Computed values

We ran PET-OMat-S+D3(BJ) (machine-learned potential) on a neutral vacant Zn site (next to 4 Te) in MgZn<sub>3</sub>SeTe<sub>3</sub> (Cm) (32-atom supercell, referenced to the pure elements) and found that its formation energy is 1.99 eV.